Q: What does PET-MAD-S 1.6 (machine-learned potential) give for In2Al3AsP4 (space group R3m)?
A: The arithmetic mean of the Voigt and Reuss shear moduli is 37.05 GPa, the E_Hill is 94.60 GPa, the elastic stiffness coefficient c11 is 125.2 GPa, the elastic stiffness coefficient c12 is 45.79 GPa, the elastic stiffness coefficient c13 is 37.80 GPa and the elastic stiffness coefficient c33 is 142.1 GPa.

Task: estimate the r2SCAN result for monoclinic Bi₂LiNaTe₄ (space group No. 10).
Answer: arithmetic mean of the Voigt and Reuss shear moduli 18.65 GPa, E_Hill 46.62 GPa, ν_VRH 0.250, longitudinal sound speed in the polycrystalline material 2.976 km s⁻¹ and transverse elastic wave velocity in the polycrystal 1.719 km s⁻¹